Computed values

freestanding Hf0.5Zr0.5O2 membrane with (101) faces and 3 cation layers, derived from the tetragonal P42/nmc polymorph, indices based on a 3.6 × 3.6 × 5.2 Å unit cell, layered Hf/Zr ordering, bare surfaces; r²SCAN+rVV10 (remark: not checked against measurements; it may have no barrier to the lower form; only metastable); average cation Bader charge in cation layer 1 (counted from the surface with the higher vacuum level) 2.67 e; average cation Bader charge in cation layer 2 (counted from the surface with the higher vacuum level) 2.69 e; average cation Bader charge in cation layer 3 (counted from the surface with the higher vacuum level) 2.67 e